First-principles data

At the r2SCAN+rVV10 level, a slab model of the orthorhombic Pbcn HfO<sub>2</sub> (001) surface (free-standing, 6 cation layers) (indexed in a 4.9 × 5.7 × 5.2 Å basis, double-sided H<sub>2</sub>O adsorption, 1 per side per 28 Å² cell) (remark: not checked against measurements) shows an E<sub>rel</sub> w.r.t. monoclinic P21/c bulk and H<sub>2</sub>O(g) at 0 K of 381.9 meV per cation and an E(parent bulk) − E(monoclinic P21/c bulk) of 120.4 meV per cation. According to one-shot HSE06 on r2SCAN+rVV10 orbitals and geometries, a substrate-free Hf<sub>0.5</sub>Zr<sub>0.5</sub>O<sub>2</sub> film 6 cation layers thick, cut parallel to the (001) plane of the antipolar Pbca crystal (indexing cell: 10.0 × 5.2 × 5.1 Å, cation order: alternating Hf/Zr planes, H<sub>2</sub>O coverage: 2 per 53 Å² cell on each face) (remark: not checked against measurements) has an E<sub>rel</sub> w.r.t. monoclinic P21/c bulk and H<sub>2</sub>O(g) at 0 K of 173.3 meV per cation and an E(parent bulk) − E(monoclinic P21/c bulk) of 55.1 meV per cation.